Computed values

Q: What does LDA give for pilsenite (Bi$_{4}$Te$_{3}$)?
A: The energy of formation is -0.15 eV/atom.

Q: What does vdW-DF give for hcp elemental silver in P6$_{3}$/mmc (remark: without LO-TO splitting)?
A: The top optical phonon is 155 cm-1.

Q: What does PET-MAD-S 1.6 (machine-learned potential) give for TiSi$_{2}$C$_{3}$ in P3m1?
A: The volume is 11.2 Å³/atom.

Q: What does PET-OMat-S (machine-learned potential) give for AuCuI2 in P3m1 (remark: without LO-TO splitting)?
A: The top optical phonon is 142 cm-1.